Computed values

With DFT-r2SCAN, we obtain for a Ga atom occupying a Cd lattice site (Ga_{Cd}) (site 1 of 2) in ordered Mg0.5Cd0.25Zn0.25O (Pm) (1 in 4) an energy of substitution of -1.2 eV.
Calculations on an Al atom occupying a Ge lattice site (Al_{Ge}) in SrRu2Ge2 (I4/mmm) (1 in 10) with PET-OMat-S (machine-learned potential) yield an energy of substitution of 0.6 eV.
With rMS-RPBEl, we obtain for a Sn atom occupying a Ge lattice site (Sn_{Ge}) (5-fold site) in ThIr2Ge2 (Cmme) (1 in 12) (remark: doubtful: it includes the strain energy of another functional's geometry) an energy of substitution of 1.0 eV.
With DFT-HSE06, we obtain for an Al atom occupying a Ni lattice site (Al_{Ni}) in Ni2Si3 (P63/mmc) (1 in 12) an energy of substitution of 1.8 eV.
Calculations on Cl substituting for P in Y8GeP3Se4 (R-3m) (1 in 6) with MACE-MPA-0 (machine-learned potential) yield an energy of substitution of 0.7 eV.
With SevenNet-0 (machine-learned potential), we obtain for Sc substituting for Al (site 1 of 7) in GaAl7N7As (Pm) (1 in 14) an energy of substitution of -0.8 eV.
With DFT-PBEsol, we obtain for a Ru atom occupying a Rh lattice site (Ru_{Rh}) (next to 12 Rh) in TaRh7 (Fm-3m) (1 in 28) an energy of substitution of -0.1 eV.
With MACE-MPA-0 (machine-learned potential), we obtain for Pb substituting for Sc in thortveitite-type Sc2Ge2O7 (C2/m) (1 in 6) an energy of substitution of 6.7 eV.
With DFT-r2SCAN, we obtain for a Re atom occupying a W lattice site (Re_{W}) (next to 3 Mo, 4 Ta and 7 W) in Ta2W4Mo (R-3m) (1 in 16) an energy of substitution of -0.5 eV.
Calculations on a Ti atom occupying a Sc lattice site (Ti_{Sc}) (site 2 of 2) in Sc3ZrPd12 (P4/mmm) (1 in 6) with DFT-r2SCAN yield an energy of substitution of 0.8 eV.
With vdW-DF-C09, we obtain for Ni substituting for Ti (12-fold site) in Ti5Se4 (I4/m) (1 in 15) (remark: doubtful: it includes the strain energy of another functional's geometry) an energy of substitution of 0.9 eV.
With PBEsol+D3(BJ), we obtain for As substituting for Bi (next to 2 S and 4 Te) in Bi2Sb4STe8 (P1) (1 in 4) (remark: doubtful: it includes the strain energy of another functional's geometry) an energy of substitution of 1.0 eV.
With DFT-r2SCAN, we obtain for Li substituting for Au in ZrAuAl2 (P4/mmm) (1 in 8) an energy of substitution of 1.0 eV.
With DFT-PBEsol, we obtain for an In atom occupying a Ti lattice site (In_{Ti}) in Ti3Pt (Pm-3n) (1 in 24) an energy of substitution of 0.6 eV.
Calculations on a Cr atom occupying a Mo lattice site (Cr_{Mo}) (next to 6 S) in NbMo3S7Se (Pm) (1 in 6) with HSE06+D3(BJ) (remark: doubtful: it includes the strain energy of another functional's geometry) yield an energy of substitution of 1.0 eV.
Calculations on As substituting for Ge in CrCoGe (P63/mmc) (1 in 12) with DFT-r2SCAN (remark: doubtful) yield an energy of substitution of -0.1 eV.